DFT results

* clean NiSi(010) slab (Miller indices referred to the Pnma cell with b shortest), surface Ni atom (bonded to 4 Si, and to Cl of the adsorbate; 0.2 Å above the adsorbate-free surface's top heavy atom) beside reacted SiMe2Cl2 (split into C2H6ClSi (on Ni and Si) and Cl (on Si)), adsorption density 0.89 nm⁻²: RPBE ΔSCF on r2SCAN+rVV10 geometries (remark: its lab check passed, but had no case like this; the thin slab distorts; the surface is metastable, as it has a lower form; its calibration, in a metal, may not carry over; other products may be lower) BE(Ni 2p3/2) relative to the Fermi edge with single-line experimental calibration 852.79 eV